Q: What does PET-OMat-S (machine-learned potential) give for FeGa5La (space group P4/mmm, no. 123) (remark: not the ground state)?
A: The mean atomic volume is 19 Å3/atom.